DFT results

BaPbSe₂ (R3̄m, No. 166) / r²SCAN / hole mass (harmonic mean over directions) 0.403 m_e